Q: What does GGA-PBEsol give for a 4-atom Pt cluster on bare wurtzite ZnO(10-10) (lowest form found, unreacted with the surface) (remark: the same calculation in r2SCAN+rVV10 missed its lab check; rests on an intact structure that is metastable against reacting with the surface)?
A: The binding energy per atom against isolated adatoms (positive if bound) is 1.35 eV, the energy to detach one atom as an isolated adatom is 1.77 eV, the energy per atom relative to the bulk metal is 1.90 eV and the energy to split into adsorbed clusters of 2 and 2 atoms is 2.98 eV.

Task: estimate the RPBE result for Au_5 on Ru(0001)-(2×2)-O (0.25 ML, hcp sites) (lowest form found, unreacted with the surface) (remark: the same calculation in r2SCAN+rVV10 missed its lab check; a larger cell may hold a lower, longer shape).
Answer: binding energy per atom against isolated adatoms (positive if bound) 0.06 eV, energy to detach one atom as an isolated adatom -0.05 eV, energy per atom relative to the bulk metal 0.26 eV, binding energy per atom against free atoms (positive if bound) 2.20 eV and energy to split into adsorbed clusters of 3 and 2 atoms 0.12 eV

Q: What does GGA-PBEsol give for Au_6 on clean monoclinic HfO2(-111) (lowest form found, unreacted with the surface) (remark: the same calculation in r2SCAN+rVV10 missed its lab check; rests on an intact structure that is metastable against reacting with the surface)?
A: The binding energy per atom against isolated adatoms (positive if bound) is 1.42 eV, the energy to detach one atom as an isolated adatom is 2.13 eV, the energy per atom relative to the bulk metal is 1.07 eV, the binding energy per atom against free atoms (positive if bound) is 2.67 eV, the energy to split into adsorbed clusters of 4 and 2 atoms is 0.91 eV and the energy to split into adsorbed clusters of 3 and 3 atoms is 2.29 eV.

Q: What does GGA-PBEsol give for Mo4 cluster adsorbed on the bare theta-TaN(0001) surface with Ta termination (lowest form found, unreacted with the surface) (remark: the same calculation in r2SCAN+rVV10 missed its lab check)?
A: The binding energy per atom against isolated adatoms (positive if bound) is 0.57 eV, the energy to detach one atom as an isolated adatom is 0.97 eV, the energy per atom relative to the bulk metal is 0.66 eV, the binding energy per atom against free atoms (positive if bound) is 6.46 eV and the energy to split into adsorbed clusters of 2 and 2 atoms is 0.49 eV.

Task: estimate the GGA-PBEsol result for a 5-atom W cluster on bare WC(0001), ending in W (lowest form found, unreacted with the surface) (remark: the same calculation in r2SCAN+rVV10 missed its lab check).
Answer: binding energy per atom against isolated adatoms (positive if bound) 0.73 eV, energy to detach one atom as an isolated adatom 0.67 eV, energy per atom relative to the bulk metal 1.48 eV, binding energy per atom against free atoms (positive if bound) 7.66 eV and energy to split into adsorbed clusters of 3 and 2 atoms 1.84 eV

Q: What does rev-vdW-DF2 give for Au_2 cluster on Si(111):H with each top-layer Si atom bonded to one H (lowest form found, including any reaction with the surface) (remark: the same calculation in r2SCAN+rVV10 missed its lab check; it reacts with the surface, and a lower structure may well be missing)?
A: The binding energy per atom against isolated adatoms (positive if bound) is 1.39 eV, the energy per atom relative to the bulk metal is 1.03 eV and the binding energy per atom against free atoms (positive if bound) is 2.34 eV.

Q: What does HSE06+D3(BJ)//r²SCAN+rVV10 give for Co_6 cluster on monolayer MoSe2 (lowest form found, unreacted with the surface) (remark: the same calculation in r2SCAN+rVV10 missed its lab check; the program warned about an electronic state)?
A: The binding energy per atom against isolated adatoms (positive if bound) is 0.85 eV and the binding energy per atom against free atoms (positive if bound) is 2.05 eV.

Task: estimate the RPBE result for Al_2 on O-terminated TiN(111), O filling every site of the next N layer (lowest form found, unreacted with the surface) (remark: the same calculation in r2SCAN+rVV10 missed its lab check; an idealized termination).
Answer: binding energy per atom against isolated adatoms (positive if bound) -0.13 eV, energy to detach one atom as an isolated adatom -0.26 eV, energy per atom relative to the bulk metal 0.28 eV and binding energy per atom against free atoms (positive if bound) 2.88 eV

Q: What does rev-vdW-DF2 give for the Rh_4 cluster on a 1T-PtSe2 monolayer (lowest form found, unreacted with the surface) (remark: the same calculation in r2SCAN+rVV10 missed its lab check; rests on an intact structure that is metastable against reacting with the surface)?
A: The binding energy per atom against isolated adatoms (positive if bound) is 0.63 eV, the energy to detach one atom as an isolated adatom is 1.22 eV, the energy per atom relative to the bulk metal is 2.10 eV and the binding energy per atom against free atoms (positive if bound) is 4.01 eV.

Task: estimate the r²SCAN+rVV10 result for Ru_4 cluster on uncovered β-Si3N4(0001) (lowest form found, unreacted with the surface) (remark: this method missed its lab check; the surface is metastable, as it has a lower form).
Answer: binding energy per atom against isolated adatoms (positive if bound) 0.15 eV, energy per atom relative to the bulk metal 1.20 eV, binding energy per atom against free atoms (positive if bound) 5.47 eV and energy to split into adsorbed clusters of 2 and 2 atoms 0.25 eV

Task: estimate the r²SCAN+rVV10 result for Ir_4 on graphene (lowest form found, unreacted with the surface) (remark: this method missed its lab check).
Answer: binding energy per atom against isolated adatoms (positive if bound) 2.54 eV, energy to detach one atom as an isolated adatom 3.58 eV, energy per atom relative to the bulk metal 3.87 eV, binding energy per atom against free atoms (positive if bound) 3.71 eV and energy to split into adsorbed clusters of 2 and 2 atoms 3.77 eV

Task: estimate the GGA-PBEsol result for a cluster of 2 Ir atoms on W(110) precovered with 0.5 ML of O at threefold sites in a (2×1) pattern (lowest form found, including any reaction with the surface) (remark: the same calculation in r2SCAN+rVV10 missed its lab check; it reacts with the surface, and a lower structure may well be missing).
Answer: binding energy per atom against isolated adatoms (positive if bound) 0.11 eV, energy per atom relative to the bulk metal 1.32 eV and binding energy per atom against free atoms (positive if bound) 7.06 eV